| Formula | System | Functional | Remark | Transition-state energy (relative to the separated reactants) [eV] | Activation barrier (from the adsorbed state) [eV] | Shift of the transition-state energy by the inhibitor (inhibited less uninhibited surface, each at its best site) [eV] |
|---|---|---|---|---|---|---|
| amorphous SiO₂ with 4.1 OH per 100 Å² of surface | reaction O-H* + Ta(NMe2)5 → O-Ta(NMe2)4* + HNMe2 (Ta(NMe2)5 = pentakis(dimethylamido)tantalum) at a full inhibitor layer of acetic acid (bound by AcOH + OH* → C2H3O2* + H2O; 3.4 per nm²), less one molecule per cell,, cell footprint 1.45 nm² | ωB97M-V//r2SCAN+rVV10 | not checked against measurements; from a constrained structure, not a true saddle; one patch of a glass that a learned potential made; the slab has a lower form | -0.63 | 0.28 | 0.52 |